Calculated properties

| formula | space group | functional | result |
|---|---|---|---|
| C14H14N2NiO5S2 | P-1, no. 2 | r²SCAN+rVV10 | mean Bader charge (N) -1.32 e; mean Bader charge (H) 0.17 e; mean Bader charge (Ni) 1.30 e; mean Bader charge (C) 0.35 e; mean Bader charge (O) -1.25 e; mean Bader charge (S) 0.18 e |
| Ba2LaNbO6 | C2/m | DFT-r2SCAN | mean Bader charge (Ba) 1.58 e; mean Bader charge (La) 2.10 e; mean Bader charge (Nb) 2.87 e; mean Bader charge (O) -1.35 e |
| Tb2NiMnO6 | P21/c | r²SCAN+U | mean Bader charge (Tb) 2.21 e; mean Bader charge (Ni) 1.33 e; mean Bader charge (Mn) 1.97 e; mean Bader charge (O) -1.29 e |
| KNpTe2 | R-3m | r²SCAN+rVV10 | mean Bader charge (K) 0.79 e; mean Bader charge (Np) 1.68 e; mean Bader charge (Te) -1.24 e |
| TlPuAs2O8 | C2/m, no. 12 | r²SCAN+U | mean Bader charge (Tl) 0.89 e; mean Bader charge (Pu) 2.77 e; mean Bader charge (As) 2.81 e; mean Bader charge (O) -1.16 e |
| Sm5Ru2 | C2/c | DFT-r2SCAN | mean Bader charge (Sm) 0.92 e; mean Bader charge (Ru) -2.31 e |
| Hf3FeZn2 | Cmmm | DFT-r2SCAN | mean Bader charge (Hf) 1.19 e; mean Bader charge (Fe) -1.37 e; mean Bader charge (Zn) -1.10 e |
| In2O3 (diindium trioxide) | Pnma, no. 62 | DFT-r2SCAN | mean Bader charge (In) 1.93 e; mean Bader charge (O) -1.29 e |
| Ac2MgH8 | Imm2 | DFT-r2SCAN | mean Bader charge (Ac) 1.99 e; mean Bader charge (Mg) 1.69 e; mean Bader charge (H) -0.71 e |
| GaSc2F9 | P-3m1, no. 164 | DFT-r2SCAN | mean Bader charge (Sc) 2.29 e; mean Bader charge (Ga) 2.25 e; mean Bader charge (F) -0.76 e |
| Ga2AgPdSc4 | R-3m, no. 166 | DFT-r2SCAN | mean Bader charge (Sc) 1.52 e; mean Bader charge (Pd) -1.77 e; mean Bader charge (Ag) -1.32 e; mean Bader charge (Ga) -1.49 e |
| GaCu2Se3 | Imm2, no. 44 | DFT-r2SCAN | mean Bader charge (Cu) 0.47 e; mean Bader charge (Ga) 1.04 e; mean Bader charge (Se) -0.66 e |
| Nb6C5O | C2/m, no. 12 | DFT-r2SCAN | mean Bader charge (Nb) 1.80 e; mean Bader charge (C) -1.87 e; mean Bader charge (O) -1.42 e |
| Fe2Pt | I41/amd | DFT-r2SCAN | mean Bader charge (Fe) 0.53 e; mean Bader charge (Pt) -1.06 e |
| YRhGa6 | P4/mmm | DFT-r2SCAN | mean Bader charge (Y) 1.66 e; mean Bader charge (Rh) -1.06 e; mean Bader charge (Ga) -0.10 e |
| WAg3Cl8 | C222, no. 21 | r²SCAN+U+rVV10 | mean Bader charge (Ag) 0.60 e; mean Bader charge (W) 2.35 e; mean Bader charge (Cl) -0.52 e |